Relaxed structures from a DFT study of the ligand transfer F* + AlCl(CH3)2 → CH3* + AlFCl(CH3), which hands CH3 to a top Zr atom (originally bonded to 6 F; already with 2 CH3 in place of as many F) on β-ZrF4(100)

They can include metastable forms and reference structures, such as a clean host or a free molecule. Learned potentials proposed many of the starting structures, and made any amorphous part.

A slab (AlC4ClF126H12Zr32), relaxed in r2SCAN+rVV10 with the first 54 atoms held:
176
Lattice="12.5928 0 0 3.1541 12.1914 0 0 0 30" pbc="T T F"
F 8.293 0.229 6.013
F 3.203 1.425 6
F 3.574 6.325 6.014
F 11.076 7.521 6
F 10.513 4.226 6.604
F 6.764 6.041 6.618
F 5.794 10.322 6.604
F 14.638 12.137 6.618
F 1.495 4.386 6.896
F 9.369 10.482 6.896
F 5.878 0.895 7.079
F 13.751 6.991 7.079
F 4.005 3.724 7.285
F 11.879 9.819 7.285
Zr 4.113 1.719 7.613
Zr 2.83 5.574 7.57
Zr 11.987 7.815 7.613
Zr 10.704 11.67 7.57
F 10.845 2.102 8.087
F 6.126 8.197 8.088
F 8.74 5.354 8.188
F 4.021 11.45 8.188
F 11.486 5.972 8.32
F 6.767 12.068 8.32
F 4.787 5.819 8.4
F 12.66 11.915 8.4
Zr 11.532 0.152 8.48
Zr 10.416 4.125 8.471
Zr 6.812 6.248 8.48
Zr 5.697 10.221 8.471
F 7.436 0.999 9.049
F 2.662 2.151 9
F 2.717 7.094 9.049
F 10.536 8.247 9.001
F 0.376 1.393 9.327
F 5.309 2.244 9.284
F 8.855 3.015 9.265
F 12.305 3.808 9.312
F 6.688 4.335 9.289
F 8.249 7.488 9.327
F 13.182 8.34 9.285
F 4.135 9.111 9.265
F 7.586 9.904 9.312
F 14.561 10.431 9.289
F 2.225 4.56 9.396
F 10.1 10.656 9.396
F 10.72 0.757 10.428
Zr 7.088 2.545 10.386
Zr 1.327 2.974 10.4
F 10.132 5.055 10.414
F 6.001 6.853 10.428
Zr 2.369 8.641 10.386
Zr 9.201 9.069 10.4
F 5.413 11.15 10.414
F 14.109 7.042 11.433
F 9.71 7.287 11.428
F 6.195 0.981 11.48
F 1.837 1.192 11.453
F 8.637 1.631 11.491
F 3.116 3.351 11.455
F 5.612 3.476 11.542
F 8.024 4.044 11.475
F 3.924 7.746 11.5
F 10.96 9.427 11.504
F 3.31 10.151 11.467
F 8.669 10.758 11.522
F 12.284 2.457 11.56
F 13.417 4.63 11.567
F 7.557 8.558 11.551
F 13.505 9.588 11.56
Zr 9.388 5.394 12.334
Zr 4.665 11.482 12.347
F 12.212 0.096 12.374
Zr 10.608 1.466 12.364
F 10.285 3.478 12.36
F 7.501 6.192 12.359
Zr 5.882 7.563 12.376
F 5.576 9.594 12.39
F 5.103 5.69 12.79
F 11.398 5.664 12.752
F 6.677 11.788 12.796
F 12.973 11.784 12.765
Zr 4.294 3.807 13.149
F 2.71 5.219 13.144
F 12.461 7.878 13.056
F 10.573 11.261 13.093
Zr 13.405 6.007 13.163
Zr 12.176 9.913 13.166
Zr 8.689 12.064 13.179
F 4.624 1.786 13.268
F 2.56 2.839 13.875
F 9.425 6.791 13.914
F 1.493 0.613 13.967
F 6.932 1.209 14.025
F 9.308 1.799 13.988
F 6.288 3.647 14
F 2.141 7.398 14.016
F 4.575 7.93 14.013
F 7.081 7.973 14.037
F 8.417 10.092 13.968
F 11.82 1.911 14.064
F 13.076 4.143 14.108
F 8.694 4.351 14.05
F 3.904 10.4 14.051
F 10.651 8.953 14.171
F 14.006 9.733 14.151
Zr 0.997 2.306 15.112
Zr 7.816 2.747 15.106
F 4.168 4.439 15.093
F 12.63 6.396 15.087
Zr 8.84 8.373 15.14
F 11.995 10.895 15.127
F 4.943 0.087 15.16
Zr 3.101 8.851 15.197
F 2.752 1.466 16.056
F 8.001 6.716 16.069
F 3.48 6.939 16.139
F 6.04 2.246 16.181
F 9.594 3.099 16.179
F 1.946 3.808 16.247
F 9.706 10.056 16.21
F 0.292 0.808 16.275
F 8.249 0.976 16.296
F 10.417 7.558 16.287
F 14.027 8.309 16.365
F 4.762 9.071 16.431
F 7.449 9.139 16.393
F 15.216 10.489 16.404
F 12.2 3.192 16.456
F 7.428 4.246 16.467
Zr 4.512 1.156 17.048
Zr 12.369 7.251 17.029
Zr 11.172 11.219 16.987
Zr 3.369 5.103 17.05
F 5.38 5.528 17.123
F 11.96 9.29 17.169
F 6.687 11.507 17.244
F 11.299 5.447 17.272
F 13.997 5.959 17.32
F 6.267 0.05 17.494
F 4.092 3.178 17.45
F 13.017 11.585 17.687
Zr 10.773 3.571 17.869
Zr 7.356 5.791 17.925
Zr 6.108 9.671 18.013
F 10.837 1.566 18.134
F 6.291 7.612 18.141
Zr 15.181 11.892 18.095
F 4.382 10.784 18.217
F 8.995 4.325 18.42
H 1.023 2.028 18.627
F 8.766 6.916 18.576
F 8.105 9.923 18.812
F 4.285 1.118 18.91
F 3.392 5.354 18.91
F 12.343 7.326 18.908
F 10.68 10.607 18.918
C 0.725 1.147 19.21
F 11.602 3.832 19.537
F 6.63 5.065 19.507
H 1.64 0.684 19.585
H 14.235 9.787 19.66
C 14.603 10.792 19.91
H 12.758 1.52 20.074
Al 9.362 10.097 20.058
C 5.748 9.437 20.167
H 4.74 9.026 20.304
H 10.392 7.772 20.351
H 13.771 11.317 20.398
H 5.778 10.425 20.642
H 2.817 10.688 20.638
H 6.46 8.779 20.668
C 9.839 8.477 20.971
Cl 8.947 11.837 21.163
H 8.954 7.954 21.344
H 10.457 8.717 21.84

A slab (AlC4ClF126H12Zr32), relaxed in r2SCAN+rVV10 with the first 54 atoms held:
176
Lattice="12.5928 0 0 3.1541 12.1914 0 0 0 30" pbc="T T F"
F 8.293 0.229 6.013
F 3.203 1.425 6
F 3.574 6.325 6.014
F 11.076 7.521 6
F 10.513 4.226 6.604
F 6.764 6.041 6.618
F 5.794 10.322 6.604
F 14.638 12.137 6.618
F 1.495 4.386 6.896
F 9.369 10.482 6.896
F 5.878 0.895 7.079
F 13.751 6.991 7.079
F 4.005 3.724 7.285
F 11.879 9.819 7.285
Zr 4.113 1.719 7.613
Zr 2.83 5.574 7.57
Zr 11.987 7.815 7.613
Zr 10.704 11.67 7.57
F 10.845 2.102 8.087
F 6.126 8.197 8.088
F 8.74 5.354 8.188
F 4.021 11.45 8.188
F 11.486 5.972 8.32
F 6.767 12.068 8.32
F 4.787 5.819 8.4
F 12.66 11.915 8.4
Zr 11.532 0.152 8.48
Zr 10.416 4.125 8.471
Zr 6.812 6.248 8.48
Zr 5.697 10.221 8.471
F 7.436 0.999 9.049
F 2.662 2.151 9
F 2.717 7.094 9.049
F 10.536 8.247 9.001
F 0.376 1.393 9.327
F 5.309 2.244 9.284
F 8.855 3.015 9.265
F 12.305 3.808 9.312
F 6.688 4.335 9.289
F 8.249 7.488 9.327
F 13.182 8.34 9.285
F 4.135 9.111 9.265
F 7.586 9.904 9.312
F 14.561 10.431 9.289
F 2.225 4.56 9.396
F 10.1 10.656 9.396
F 10.72 0.757 10.428
Zr 7.088 2.545 10.386
Zr 1.327 2.974 10.4
F 10.132 5.055 10.414
F 6.001 6.853 10.428
Zr 2.369 8.641 10.386
Zr 9.201 9.069 10.4
F 5.413 11.15 10.414
F 14.108 7.047 11.442
F 9.71 7.288 11.429
F 6.199 0.978 11.481
F 1.836 1.191 11.451
F 8.637 1.632 11.489
F 3.115 3.35 11.458
F 5.612 3.477 11.541
F 8.023 4.045 11.475
F 3.925 7.744 11.499
F 10.962 9.432 11.503
F 3.308 10.15 11.471
F 8.674 10.757 11.527
F 12.284 2.457 11.558
F 13.418 4.631 11.567
F 7.557 8.559 11.551
F 13.5 9.589 11.554
Zr 9.388 5.394 12.334
Zr 4.664 11.482 12.348
F 12.21 0.094 12.375
Zr 10.608 1.466 12.362
F 10.286 3.479 12.36
F 7.5 6.193 12.361
Zr 5.881 7.563 12.375
F 5.574 9.592 12.386
F 11.398 5.67 12.749
F 5.102 5.691 12.79
F 6.676 11.788 12.79
F 12.971 11.785 12.767
F 2.71 5.215 13.144
F 12.468 7.88 13.073
F 10.575 11.263 13.111
Zr 4.294 3.808 13.15
Zr 13.404 6.006 13.171
Zr 12.179 9.911 13.166
Zr 8.688 12.064 13.177
F 4.624 1.787 13.258
F 2.569 2.84 13.887
F 9.42 6.785 13.915
F 1.493 0.621 13.962
F 6.922 1.206 14.035
F 9.301 1.797 13.982
F 6.286 3.644 14
F 8.693 4.346 14.049
F 2.144 7.385 14.032
F 4.572 7.928 14.015
F 7.079 7.986 14.034
F 8.407 10.106 13.98
F 11.813 1.914 14.059
F 13.073 4.134 14.1
F 10.631 8.951 14.143
F 14.034 9.736 14.125
F 3.92 10.405 14.06
Zr 0.99 2.308 15.111
Zr 7.818 2.745 15.105
F 4.171 4.451 15.096
F 12.628 6.381 15.094
Zr 8.839 8.375 15.137
F 12.021 10.845 15.14
F 4.912 0.102 15.158
Zr 3.101 8.853 15.2
F 2.727 1.467 16.073
F 7.984 6.725 16.056
F 6.038 2.252 16.187
F 9.593 3.09 16.181
F 1.944 3.816 16.239
F 3.477 6.966 16.169
F 9.726 10.054 16.201
F 0.262 0.802 16.25
F 8.255 0.964 16.283
F 10.425 7.565 16.267
F 13.988 8.328 16.34
F 4.78 9.085 16.425
F 7.471 9.156 16.412
F 15.224 10.481 16.416
F 12.2 3.193 16.458
F 7.431 4.249 16.459
Zr 4.504 1.159 17.036
Zr 3.366 5.107 17.05
Zr 12.36 7.248 17.045
Zr 11.183 11.214 16.991
F 5.376 5.532 17.129
F 11.281 5.445 17.267
F 14.004 5.964 17.307
F 11.93 9.285 17.262
F 6.651 11.525 17.253
F 6.261 0.043 17.448
F 4.078 3.168 17.457
F 13.041 11.585 17.658
Zr 10.773 3.569 17.876
Zr 7.367 5.784 17.921
Zr 6.118 9.672 18.017
F 6.322 7.616 18.147
Zr 15.199 11.894 18.094
F 10.849 1.565 18.153
F 4.37 10.75 18.249
F 8.982 4.28 18.431
F 8.814 6.874 18.521
H 1.037 2.058 18.556
F 8.106 10.019 18.825
F 4.37 1.092 18.917
F 3.383 5.338 18.911
F 12.378 7.274 18.917
F 10.689 10.741 18.96
C 0.779 1.17 19.146
H 1.715 0.716 19.478
F 11.624 3.831 19.532
F 6.634 5.065 19.505
H 14.206 9.863 19.723
C 14.597 10.866 19.943
H 12.849 1.533 20.039
Al 9.321 10.331 20.085
C 5.768 9.42 20.174
H 4.785 8.949 20.301
H 13.783 11.42 20.43
H 6.017 0.618 20.736
H 6.516 8.801 20.674
H 5.729 10.405 20.656
H 2.818 10.76 20.664
Cl 9.862 8.5 20.952
C 8.944 11.851 21.203
H 7.891 11.888 21.495
H 9.525 11.777 22.125
